First-principles data

borosilicate glass with an atomic ratio B:Si = 4:15 (modeled as Si30B8O72), one N2 molecule / transition-state theory on rev-vdW-DF2 on r²SCAN+rVV10 geometries (remark: not checked against measurements; the glass is a bond-switching model; may hold only below about 10^5 Pa; uncertain by an order of magnitude or more; a real film may be far more permeable) / base-10 logarithm of the dilute-gas permeability P in mol/(m s Pa) at 25 °C, median across 5 cells: -30.1